Computed values

| formula | space group | case | theory | result |
|---|---|---|---|---|
| cubic PdErAs | F-43m | - | DFT-HSE06 | highest spin magnetic moment among all atomic sites 2.984 μ_B |
| cubic C4H12Br4FeP | F-43m | - | LDA+U | highest spin magnetic moment among all atomic sites 4.020 μ_B |
| monoclinic CoLuF5 | C2/c | - | GAM | highest spin magnetic moment among all atomic sites 2.723 μ_B |
| trigonal MoBaAsO6 | P312 | - | DFT-r2SCAN | highest spin magnetic moment among all atomic sites 0.801 μ_B |
| trigonal CrSCl (chromium sulfide chloride) | P3m1 | - | DFT-HSE06 | highest spin magnetic moment among all atomic sites 2.851 μ_B |
| VF4 | P21/c | spins alternating (001) planes | vdW-DF-cx | highest spin magnetic moment among all atomic sites 0.894 μ_B; ΔE with respect to the FM-initialized state -2.88 meV per V atom |
| monoclinic TiCoCsO4 | Cm | - | PBE+U | highest spin magnetic moment among all atomic sites 2.930 μ_B |
| triclinic C14H12CoN2O10 | P-1 | at 8 GPa | r2SCAN+rVV10 | highest spin magnetic moment among all atomic sites 0.004 μ_B |
| CsNiIrCl6 | P312 | - | PBEsol+SOC | highest spin magnetic moment among all atomic sites 1.400 μ_B; maximum on-site orbital magnetic moment (absolute value) 0.125 μ_B |
| tetragonal HfCrF6 | I4/mmm | ferromagnetically ordered | PBEsol+SOC | highest spin magnetic moment among all atomic sites 3.716 μ_B; maximum on-site orbital magnetic moment (absolute value) 0.067 μ_B |
| monoclinic SO4 | C2/c | - | rVV10+SOC | highest spin magnetic moment among all atomic sites 0.438 μ_B; maximum on-site orbital magnetic moment (absolute value) 0.003 μ_B |
| trigonal Ti4VS6Se4 | P3m1 | keeping the VSn4S6Se4 lattice | HISS | highest spin magnetic moment among all atomic sites 1.978 μ_B |